Computed values

Measurements on Al3Cu4 (monoclinic) find a band gap of 0 eV (metallic, no gap). Al3Cu4 (space group I4/mmm, #139) was studied in SCAN, where its theoretical VBM–CBM gap equals 0.00 eV. Within LDA, Sr2HfTiSe6 (space group P4mm) (at 1 GPa) is found to have a theoretical VBM–CBM gap of 0.00 eV. Ir3WO8 (space group Immm, #71) was studied in TM, where its theoretical VBM–CBM gap equals 0.00 eV. Ta3Ru (space group P4/mmm, #123) (ε_biax = +1.5% in the (001) plane) was studied in AM05, where its theoretical VBM–CBM gap equals 0.00 eV. Within LDA, Bi3Sb2Se2 (space group C2/m, #12) is found to have a theoretical VBM–CBM gap of 0.00 eV. Pb3SnS4 (space group P4/mmm, #123) (Pm-3m-ordered) was studied in PBEsol, where its theoretical VBM–CBM gap equals 0.00 eV. Ti2W10Al3Cu (space group Fmm2, #42) (ε_biax = +4.5% in the (001) plane) was studied in HISS, where its theoretical VBM–CBM gap equals 0.00 eV. CsRbPtH4 (space group I-4m2, #119) (under uniaxial strain of -1% in the [100] direction) was studied in r²SCAN0, where its theoretical VBM–CBM gap equals 4.44 eV.